Relaxed structures from a DFT study of La on Hf's site in a stack of monoclinic HfO2(010) between Mo(110) electrodes

They can include metastable forms and reference structures, such as a clean host or a free molecule. Learned potentials proposed many of the starting structures, and made any amorphous part.

A periodic cell (Hf55LaMo75O112), relaxed in r2SCAN:
243
Lattice="10.59 0 0 -1.6816 10.0883 0 0.6864 0.2743 29.7696" pbc="T T T"
Mo 3.667 1.598 0.005
Mo 1.242 3.586 0.038
Mo 6.812 7.614 0.022
Mo 9.144 2.89 0.065
Mo 1.402 6.308 0.114
Mo 1.687 8.892 0.072
Mo 9.005 0.2 0.168
Mo 6.686 5.004 0.165
Mo 4.96 0.578 2.133
Mo 5.17 3.256 2.149
Mo 2.738 5.286 2.147
Mo 7.614 1.229 2.169
Mo -0.199 1.909 2.238
Mo 2.463 2.588 2.193
Mo 7.919 3.951 2.184
Mo -0.027 4.593 2.201
Mo 5.402 5.932 2.182
Mo 8.162 6.671 2.207
Mo 0.256 7.254 2.199
Mo 3.023 7.976 2.154
Mo 5.706 8.643 2.169
Mo 8.446 9.332 2.203
Mo 0.546 9.983 2.178
Mo 8.865 0.23 4.411
Mo 0.992 0.903 4.396
Mo 3.706 1.584 4.365
Mo 6.416 2.26 4.369
Mo 9.117 2.924 4.407
Mo 1.248 3.597 4.386
Mo 3.953 4.272 4.367
Mo 6.663 4.953 4.398
Mo 9.378 5.606 4.426
Mo 1.494 6.267 4.377
Mo 4.219 6.961 4.376
Mo 6.938 7.629 4.379
Mo -0.951 8.306 4.432
Mo 1.766 8.972 4.356
Mo 4.471 9.65 4.39
Mo 2.965 7.941 6.526
Mo 4.939 0.543 6.566
Mo 7.653 1.25 6.575
Mo 10.349 1.899 6.619
Mo 2.514 2.6 6.567
Mo 5.196 3.267 6.582
Mo 7.901 3.941 6.632
Mo 0.017 4.61 6.611
Mo 2.716 5.277 6.565
Mo 5.46 5.97 6.603
Mo 0.289 7.311 6.599
Mo 5.688 8.638 6.628
Mo 8.401 9.305 6.64
Mo 0.547 10.01 6.6
Mo 8.117 6.612 6.685
Mo 4.029 7.021 8.644
Mo 1.116 0.896 8.699
Mo 6.358 2.24 8.663
Mo 9.164 2.843 8.732
Mo 1.374 3.529 8.728
Mo 9.498 5.6 8.75
Mo 1.777 8.945 8.681
Mo 8.766 0.184 8.797
Mo 3.801 1.664 8.833
Mo 3.919 4.339 8.779
Mo -0.949 8.303 8.79
Mo 4.537 9.7 8.756
Mo 6.42 5.032 8.897
Mo 1.409 6.165 8.932
Mo 7.015 7.624 8.929
O 3.467 8.55 10.233
O 6.82 3.481 10.347
O 9.412 4.199 10.346
O 0.421 9.194 10.33
O 9.041 1.457 10.505
O 6.713 6.271 10.673
O 3.575 1.432 10.816
O 1.463 6.466 10.976
Hf 0.009 2.637 11.306
Hf 5.013 7.451 11.279
Hf 5.238 2.539 11.387
Hf -0.319 7.412 11.382
Hf 2.678 4.928 11.615
Hf 7.914 4.76 11.711
Hf 2.118 9.721 11.689
Hf 7.465 9.9 11.783
O 5.551 0.739 12.251
O 0.28 0.832 12.257
O 4.452 5.847 12.283
O 9.654 5.835 12.389
O 1.336 3.574 12.542
O 3.95 3.451 12.729
O 6.061 8.53 12.658
O 9.275 3.399 12.839
O 6.61 3.469 12.828
O 0.757 8.459 12.801
O 8.68 8.458 12.765
O 3.406 8.41 12.879
O 8.168 0.849 13.217
O 2.918 0.736 13.262
O 7.186 5.87 13.283
O 2.03 5.797 13.454
Hf 0.148 4.843 13.894
Hf 5.412 4.862 13.879
Hf -0.551 9.818 13.873
Hf 4.721 9.864 13.865
Hf 2.781 2.477 14.273
Hf 8.039 2.595 14.342
Hf 2.044 7.647 14.32
Hf 7.3 7.601 14.321
O 1.013 1.433 14.905
O 6.309 1.537 14.91
O 0.165 6.592 14.928
O 5.4 6.651 14.881
O 1.395 3.774 15.243
O 4.255 3.822 15.204
O 8.702 8.982 15.318
O 3.435 9.173 15.346
O 9.443 3.978 15.352
O 0.748 9.004 15.439
O 6.081 9.008 15.404
O 6.821 3.992 15.463
O 8.947 1.533 15.842
O 3.622 1.556 15.886
O 8.102 6.595 15.873
O 2.786 6.946 16.011
Hf 0.109 2.543 16.461
Hf 5.437 2.567 16.49
Hf -0.671 7.618 16.488
Hf 4.646 7.687 16.509
La 2.772 4.867 16.807
Hf 8.139 4.827 16.926
Hf 2.044 9.862 16.916
Hf 7.331 9.873 16.924
O 5.497 0.82 17.536
O 10.773 0.789 17.517
O 9.979 5.84 17.5
O 4.824 5.947 17.525
O 1.324 3.345 18.019
O 6.749 3.45 17.953
O 9.351 3.438 18.02
O 0.615 8.483 17.96
O 5.923 8.533 17.969
O 8.552 8.468 18.029
O 4.186 3.371 18.122
O 3.275 8.524 18.107
O 8.128 0.836 18.448
O 2.84 0.811 18.466
O 7.353 5.849 18.521
O 1.963 5.865 18.696
Hf 5.512 4.845 19.07
Hf 0.192 4.853 19.108
Hf -0.618 9.881 19.076
Hf 4.667 9.896 19.101
Hf 2.784 2.588 19.5
Hf 8.086 2.594 19.496
Hf 7.245 7.619 19.517
Hf 1.93 7.642 19.55
O 1.024 1.525 20.149
O 0.087 6.642 20.142
O 5.453 6.611 20.149
O 6.314 1.561 20.155
O 9.489 3.982 20.547
O 8.649 9.019 20.531
O 4.199 4.014 20.596
O 6.854 3.983 20.641
O 3.372 9.042 20.601
O 1.552 3.966 20.672
O 0.703 9.038 20.667
O 6.006 9.02 20.657
O 8.973 1.553 21.027
O 3.658 1.578 21.073
O 8.069 6.617 21.103
O 2.781 6.641 21.156
Hf 0.153 2.592 21.659
Hf 5.438 2.61 21.664
Hf -0.734 7.649 21.682
Hf 4.582 7.62 21.695
Hf 8.143 4.842 22.102
Hf 2.867 4.852 22.125
Hf 2.007 9.896 22.106
Hf 7.291 9.892 22.078
O 10.765 0.82 22.701
O 9.93 5.863 22.707
O 5.458 0.861 22.751
O 4.656 5.866 22.761
O 6.755 3.45 23.148
O 9.393 3.427 23.157
O 1.473 3.474 23.166
O 0.548 8.519 23.173
O 5.829 8.492 23.196
O 8.478 8.491 23.206
O 4.117 3.466 23.285
O 3.195 8.515 23.275
O 8.098 0.792 23.628
O 2.881 0.792 23.712
O 2.028 5.883 23.739
O 7.297 5.872 23.713
Hf 0.21 4.88 24.236
Hf 5.534 4.837 24.3
Hf -0.711 9.904 24.255
Hf 4.587 9.908 24.266
Hf 8.169 2.563 24.65
Hf 2.842 2.572 24.684
Hf 1.847 7.668 24.715
Hf 7.177 7.662 24.694
O 1.072 1.605 25.186
O 0.078 6.651 25.261
O 6.412 1.511 25.374
O 5.397 6.599 25.374
O 9.532 4.001 25.592
O 8.514 9.073 25.673
O 6.94 3.892 25.799
O 3.22 9.074 25.804
O 1.621 3.931 25.932
O 4.321 4.043 25.86
O 0.555 8.987 25.893
O 5.867 8.995 25.908
O 9.244 1.496 26.101
O 3.884 1.689 26.262
O 7.985 6.692 26.334
O 2.68 6.669 26.365
Hf 4.444 7.674 26.813
Hf 0.338 2.56 26.896
Hf 9.734 7.683 26.87
Hf 5.698 2.571 26.981
Hf 8.293 4.832 27.159
Hf 2.969 4.865 27.196
Hf 1.581 10.148 27.222
Hf 7.014 10.053 27.212
O 1.516 1.028 27.616
O 10.046 5.822 27.638
O 7.21 1.311 27.923
O 9.335 3.257 27.942
O 4.541 5.999 28.073
O 6.65 4.102 28.307
O 8.532 9.064 28.324
O 4.966 0.322 28.4
Mo 1.722 1.285 29.637
Mo 10.074 6.011 29.622
Mo 5.05 9.981 29.562
Mo 4.586 4.476 29.665
Mo 5.001 7.289 29.721
Mo -0.274 8.573 29.709
Mo 7.193 2.484 29.75

A periodic cell (Hf55LaMo75O112), relaxed in HSE06:
243
Lattice="10.59 0 0 -1.6816 10.0883 0 0.6864 0.2743 29.7696" pbc="T T T"
Mo 3.66 1.598 0.035
Mo 6.484 2.214 0.005
Mo 9.132 2.858 0.079
Mo 1.248 3.563 0.089
Mo 6.808 7.623 0.055
Mo 1.671 8.881 0.118
Mo 9.004 0.199 0.199
Mo 6.681 4.99 0.187
Mo 1.37 6.316 0.165
Mo 4.953 0.568 2.149
Mo 7.598 1.219 2.177
Mo 2.456 2.567 2.213
Mo 5.159 3.246 2.159
Mo 7.912 3.945 2.183
Mo -0.037 4.574 2.213
Mo 2.73 5.278 2.168
Mo 5.396 5.92 2.188
Mo 8.153 6.667 2.222
Mo 0.243 7.233 2.218
Mo 3.019 7.963 2.164
Mo 5.701 8.634 2.184
Mo 8.433 9.329 2.217
Mo 0.537 9.97 2.192
Mo -0.209 1.897 2.255
Mo 8.857 0.215 4.415
Mo 0.986 0.891 4.396
Mo 3.696 1.572 4.37
Mo 6.415 2.25 4.369
Mo 9.105 2.907 4.408
Mo 1.242 3.586 4.39
Mo 3.943 4.257 4.366
Mo 6.655 4.939 4.394
Mo 9.369 5.587 4.424
Mo 1.491 6.252 4.377
Mo 4.214 6.949 4.376
Mo 6.932 7.618 4.374
Mo -0.956 8.297 4.441
Mo 1.759 8.958 4.352
Mo 4.465 9.636 4.395
Mo 2.958 7.923 6.516
Mo 4.938 0.527 6.555
Mo 7.646 1.236 6.572
Mo 10.339 1.886 6.606
Mo 2.507 2.585 6.563
Mo 5.197 3.249 6.575
Mo 7.901 3.923 6.618
Mo 0.015 4.596 6.592
Mo 2.714 5.266 6.55
Mo 5.458 5.953 6.583
Mo 0.286 7.297 6.582
Mo 5.679 8.624 6.616
Mo 8.4 9.299 6.632
Mo 0.546 10.003 6.605
Mo 8.113 6.59 6.674
Mo 6.337 2.238 8.644
Mo 4.018 7.019 8.615
Mo 1.158 0.849 8.705
Mo 9.177 2.826 8.702
Mo 1.373 3.497 8.685
Mo 3.916 4.345 8.739
Mo 9.506 5.579 8.713
Mo -0.939 8.268 8.737
Mo 1.776 8.911 8.675
Mo 4.52 9.678 8.725
Mo 8.761 0.169 8.755
Mo 3.818 1.665 8.822
Mo 6.397 5.014 8.88
Mo 1.4 6.15 8.905
Mo 7.006 7.605 8.872
O 3.473 8.52 10.199
O 0.345 9.25 10.245
O 6.813 3.489 10.316
O 9.395 4.188 10.311
O 9.064 1.45 10.455
O 6.712 6.256 10.622
O 3.576 1.458 10.795
O 1.448 6.468 10.93
Hf 5.052 7.435 11.223
Hf 0.006 2.651 11.273
Hf -0.315 7.421 11.345
Hf 5.233 2.56 11.363
Hf 2.675 4.948 11.594
Hf 7.919 4.761 11.689
Hf 2.13 9.752 11.662
Hf 7.451 9.92 11.765
O 5.529 0.766 12.25
O 0.248 0.863 12.265
O 4.442 5.879 12.279
O 9.65 5.857 12.358
O 1.324 3.596 12.514
O 6.045 8.542 12.634
O 3.946 3.478 12.712
O 0.749 8.488 12.748
O 8.668 8.489 12.745
O 9.267 3.423 12.821
O 6.607 3.488 12.807
O 3.375 8.461 12.881
O 2.901 0.756 13.233
O 8.145 0.862 13.192
O 7.175 5.89 13.243
O 1.994 5.828 13.399
Hf 0.149 4.856 13.873
Hf 5.416 4.877 13.864
Hf -0.553 9.839 13.851
Hf 4.712 9.873 13.854
Hf 2.786 2.491 14.263
Hf 8.039 2.601 14.331
Hf 7.3 7.609 14.305
Hf 2.032 7.663 14.301
O 1.031 1.445 14.908
O 6.319 1.543 14.911
O 0.167 6.602 14.918
O 5.432 6.652 14.884
O 1.406 3.794 15.226
O 4.261 3.833 15.195
O 9.451 3.978 15.342
O 8.707 8.987 15.306
O 0.753 9.007 15.42
O 6.084 9.012 15.39
O 3.441 9.174 15.355
O 6.828 3.993 15.45
O 8.961 1.538 15.821
O 8.116 6.6 15.85
O 3.636 1.566 15.869
O 2.826 6.912 15.942
Hf 0.111 2.553 16.452
Hf 5.438 2.574 16.484
Hf -0.675 7.626 16.476
Hf 4.646 7.689 16.496
La 2.781 4.866 16.813
Hf 8.144 4.838 16.919
Hf 2.047 9.875 16.909
Hf 7.332 9.884 16.916
O 5.483 0.833 17.545
O 10.76 0.805 17.523
O 9.965 5.855 17.506
O 4.807 5.959 17.539
O 6.75 3.464 17.948
O 1.323 3.361 18.016
O 9.349 3.453 18.015
O 0.611 8.498 17.952
O 5.921 8.546 17.963
O 8.548 8.486 18.022
O 4.187 3.385 18.121
O 3.267 8.531 18.095
O 8.115 0.846 18.433
O 2.828 0.823 18.454
O 7.342 5.861 18.506
O 1.946 5.879 18.673
Hf 0.195 4.862 19.105
Hf 5.517 4.854 19.071
Hf -0.615 9.891 19.072
Hf 4.669 9.902 19.096
Hf 2.788 2.59 19.505
Hf 8.089 2.597 19.495
Hf 7.248 7.624 19.517
Hf 1.931 7.644 19.552
O 1.042 1.527 20.162
O 6.333 1.559 20.167
O 0.107 6.641 20.159
O 5.473 6.612 20.164
O 9.498 3.98 20.549
O 8.657 9.017 20.534
O 4.209 4.01 20.604
O 6.863 3.978 20.643
O 3.379 9.038 20.601
O 1.561 3.965 20.676
O 0.71 9.037 20.669
O 6.014 9.018 20.659
O 8.99 1.554 21.02
O 3.679 1.576 21.066
O 2.802 6.638 21.144
O 8.089 6.617 21.093
Hf 0.157 2.594 21.665
Hf 5.445 2.608 21.67
Hf 4.588 7.623 21.701
Hf -0.731 7.652 21.688
Hf 8.149 4.847 22.107
Hf 2.875 4.857 22.134
Hf 2.015 9.901 22.113
Hf 7.297 9.899 22.084
O 10.758 0.829 22.72
O 9.92 5.873 22.731
O 5.452 0.867 22.773
O 4.648 5.873 22.78
O 9.396 3.439 23.164
O 1.476 3.484 23.18
O 6.759 3.459 23.157
O 0.552 8.524 23.185
O 5.832 8.502 23.209
O 8.48 8.503 23.213
O 4.118 3.475 23.3
O 3.197 8.527 23.282
O 8.097 0.8 23.631
O 2.871 0.8 23.707
O 2.018 5.892 23.734
O 7.288 5.882 23.707
Hf 0.216 4.886 24.246
Hf 5.543 4.841 24.311
Hf -0.703 9.906 24.266
Hf 4.598 9.913 24.282
Hf 2.849 2.568 24.701
Hf 8.18 2.561 24.665
Hf 1.858 7.67 24.731
Hf 7.186 7.664 24.71
O 1.088 1.599 25.21
O 0.104 6.649 25.294
O 6.443 1.508 25.404
O 5.421 6.596 25.397
O 9.55 3.989 25.605
O 8.532 9.061 25.69
O 6.953 3.891 25.807
O 3.245 9.054 25.818
O 4.334 4.037 25.885
O 0.574 8.992 25.912
O 5.882 8.989 25.931
O 1.642 3.915 25.962
O 9.248 1.491 26.132
O 3.913 1.669 26.263
O 8.012 6.682 26.33
O 2.717 6.651 26.36
Hf 4.461 7.659 26.837
Hf 0.35 2.545 26.921
Hf 9.741 7.683 26.885
Hf 5.712 2.582 27
Hf 8.312 4.826 27.174
Hf 2.983 4.863 27.223
Hf 6.997 10.063 27.253
Hf 1.591 10.154 27.254
O 1.534 1.026 27.648
O 10.043 5.83 27.674
O 7.188 1.298 27.967
O 9.369 3.269 27.964
O 4.543 5.987 28.109
O 6.694 4.084 28.318
O 8.52 9.09 28.372
O 4.956 0.292 28.464
Mo 10.053 6.029 29.639
Mo 5.024 9.974 29.596
Mo 1.722 1.282 29.66
Mo 4.55 4.481 29.712
Mo -0.306 8.553 29.726
Mo 4.998 7.284 29.761
